DFT results

Task: estimate the r2SCAN result for ZrSn3O8 (P21212) (face: (0 1 2), rich: Sn).
Answer: (012) surface energy γ for the lowest-energy termination at the tin-rich limit 0.67 J/m^2